{"formula": "Sn4SiTe5", "sg": "R3m", "case": "(11-20) surface", "xc": "r²SCAN+rVV10", "remark": "perhaps lowered by a distortion", "E_surf [J/m²]": 0.41}
{"formula": "BeAsP", "sg": "#33", "case": "carriers: holes, per-atom: 0.1", "xc": "GGA-PBEsol", "remark": "the doped crystal may be unstable", "superconducting Tc at 0.1 holes/atom [K]": 28.2, "Tc (anisotropic, 0.1 holes/atom) [K]": 29.1, "EPC constant λ for p-type doping of 0.1 holes/atom": 1.41, "logarithmic average phonon frequency ω_log at 0.1 holes per atom [meV]": 19.5}
{"formula": "NiCr2GeO6", "sg": "#146", "xc": "r²SCAN+U", "volume [Å^3/atom]": 9.6}
{"formula": "Pd3SnO8", "sg": "#14", "xc": "AMSET without the carriers' screening of phonons (r²SCAN's bands fitted to HSE06's, with spin-orbit coupling)", "ratio of POP to total scattering rate for electrons in the pristine crystal at T = 900 K [%]": 72, "n-type power factor anisotropy at 900 K (AMSET, best-axis peak over worst-axis value at the same doping)": 101.9, "AMSET-calculated best-axis power factor (PF) at 900 K, maximized over electron concentration [μW/(cm K²)]": 37.1, "n-type electrical conductivity from AMSET at a carrier density of 10¹⁹ cm⁻³ and T = 900 K [S/cm]": 9, "μn from AMSET at 900 K and 10¹⁹ electrons/cm³ [cm² V⁻¹ s⁻¹]": 6}
{"formula": "wolframite-type scandium orthotantalate", "sg": "#13", "xc": "MPB, on r²SCAN with the gap of HSE06", "shortest anomalous-dispersion wavelength λ_min of a waveguide [nm]": 565}
{"formula": "trirutile Cr2WO6", "measured": "density = 6680 kg/m³", "xc": "r²SCAN+U", "mass density [g/cm^3]": 6.81, "decomposition energy ΔEd (compound minus competing phases) [meV atom⁻¹]": -19}
{"formula": "Ca3CdO", "sg": "#221", "case": "spin-orbit: if heavy", "xc": "r²SCAN with the coupling to phonons", "electronic heat capacity coefficient calculated with r2SCAN, after any correction for spin-orbit interaction [mJ/(mol K²)]": 7.37}
{"formula": "KSr3Ti2Ta2O12", "sg": "#115", "xc": "r²SCAN", "volume [Å^3/atom]": 12.5}
{"formula": "lanthanum orthochromite (LaCrO3)", "sg": "#62", "case": "(121) surface", "xc": "r²SCAN", "VBM depth below vacuum [eV]": 4.86}
{"formula": "PtSiS", "sg": "#29", "case": "temperature: 300", "xc": "HSE", "lattice contribution to the thermal conductivity at 300 K, maximum over all directions (Boltzmann transport, HSE06) [W/(m·K)]": 48.02, "directionally averaged lattice thermal conductivity κL of the isotopically pure crystal at 300 K from the HSE06 phonon BTE [W/(m·K)]": 41.85, "fractional four-phonon scattering rate Γ4/Γ_tot of heat-carrying phonons at 300 K from the HSE06 Boltzmann transport equation (BTE) [%]": 3.5, "HSE06 BTE mean free path Λ50 at 50% thermal conductivity accumulation at 300 K [nm]": 232.3, "a-axis lattice thermal conductivity at 300 K (BTE, HSE06) [W/(m·K)]": 42.58, "lattice thermal conductivity along the b axis at 300 K from the Boltzmann transport equation with HSE06 [W/(m·K)]": 31.42}
{"formula": "ordered Sc0.5Al0.5N", "sg": "#33", "xc": "r²SCAN", "hydrostatic piezoelectric coefficient dh [pC/N]": 14.2, "lowest principal piezoelectric d coefficient (E ∥ polar axis) [pC/N]": -19.6, "largest shear piezoelectric strain constant [pC/N]": 51.9, "maximum thickness-shear mode (TSM) coupling k² [%]": 40.6, "figure of merit for sensing in a substrate-clamped film [GV/m]": 18.5}
{"formula": "TaCrNiB2", "sg": "#44", "xc": "r²SCAN", "bulk elastic modulus [GPa]": 275}
{"formula": "Ta3Re(114) surface", "sg": "#71", "xc": "r²SCAN", "E_surf [J/m²]": 3.29}
{"formula": "lutetium orthoborate (LuBO3)", "sg": "#190", "xc": "PBE0", "formation energy from the elements [eV/atom]": -3.16}
{"formula": "LaAgO2", "sg": "#166", "xc": "r²SCAN", "mass density [g/cm^3]": 5.95, "atomization energy per atom [eV/atom]": 5.49}
{"formula": "Rb3Au3Zn4", "sg": "P-3m1", "xc": "DFT-LDA", "elastic shear modulus [GPa]": 12, "Young's modulus [GPa]": 32}
{"formula": "DyMg7", "sg": "#139", "xc": "r²SCAN, from the optical spectrum", "plasma frequency ωp of the free electrons [eV]": 5.38}
{"formula": "IrTa3O9", "sg": "P6322", "case": "gap: HSE06, wavelength: 589, thickness: 500", "xc": "r²SCAN with independent particles and HSE06's gap", "spread of the absorption onset energy E_onset between polarisations [eV]": 0.00, "abs. coeff. (589 nm) [per μm]": 0.00, "maximum theoretical power conversion efficiency (PCE) of a solar absorber layer 500 nm thick [%]": 1.5, "ion-clamped dielectric constant within the independent-particle approximation (IPA)": 5.67, "Vd": 16.4}
{"formula": "MgAgAl(113) surface", "sg": "#63", "xc": "r²SCAN", "E_surf [J/m²]": 0.99}
{"formula": "yttrium dititanate (Y2Ti2O7)", "sg": "#2", "xc": "r²SCAN", "elastic shear modulus [GPa]": 86, "Young's modulus [GPa]": 221}
{"formula": "NiAs2S4", "sg": "P21/c", "xc": "derived from the Bethe-Salpeter equation (on r²SCAN's bands) and from G0W0 with the Bethe-Salpeter equation (from r²SCAN)", "S–T gap normalized to the singlet excitation energy [%]": 36}
{"formula": "Cs7Cu7O12(O2)2(001) surface", "sg": "#12", "xc": "r²SCAN+U", "E_surf [J/m²]": 0.17}
{"formula": "HT-lithium cobalt dioxide", "measured": "bulk modulus = 149 GPa", "xc": "r²SCAN", "bulk elastic modulus [GPa]": 164}
{"formula": "NaTlSe", "sg": "#216", "xc": "at 0 K, r²SCAN+rVV10", "maximum rij^S [pm/V]": 17.83, "max. n³r^S [pm/V]": 277.9, "clamped n³r/ε in the optimal direction (ε parallel to the applied field) [pm/V]": 20.64}
{"formula": "Ca2In4As3P", "sg": "#156", "xc": "r²SCAN+rVV10", "calculated Eg [eV]": 0.56}
{"formula": "Ba4AgHgGeAs", "sg": "P4/mmm", "xc": "HSE", "calculated Eg [eV]": 0.00}
{"formula": "LiFe2Ru6Al3", "sg": "Immm", "xc": "r²SCAN", "volume [Å^3/atom]": 13.0}
{"formula": "GaPON2", "sg": "Cm", "case": "temperature: 300", "xc": "Boltzmann equation in PET-MAD, on a structure that the potential relaxed and DFT didn't", "relative weight of the Wigner coherence term in κ_lat at 300 K (BTE with an ML interatomic potential) [%]": 0.18, "four-phonon scattering rate normalized to the total rate for heat-carrying phonons at 300 K (BTE with MLP force constants) [%]": 8.0, "cutoff MFP giving half of the total lattice thermal conductivity at 300 K by the BTE with a machine-learned force field [nm]": 111.3, "a-axis lattice thermal conductivity at 300 K (BTE, machine-learned potential) [W/(m·K)]": 28.77, "bb component of the lattice thermal conductivity tensor at 300 K (BTE with MLIP force constants) [W/(m·K)]": 65.83, "lattice thermal conductivity along [001] at 300 K obtained by solving the BTE with MLIP force constants [W/(m·K)]": 32.47}
{"formula": "Ag2ZnO2", "sg": "#14", "xc": "r²SCAN", "volume [Å^3/atom]": 14.9}
{"formula": "TlCrV3O8", "sg": "Cm", "xc": "r²SCAN+U", "mass density [g/cm^3]": 6.08, "decomposition energy ΔEd (compound minus competing phases) [meV atom⁻¹]": 6}
{"formula": "RhIrSe3", "sg": "#161", "xc": "r²SCAN+rVV10", "elastic shear modulus [GPa]": 70, "Young's modulus [GPa]": 181}
{"formula": "chromium(III) tantalate (CrTaO4)", "sg": "#65", "xc": "HSE06, on the structure from r²SCAN+U", "electronic part of the relative permittivity (εel)": 5.06}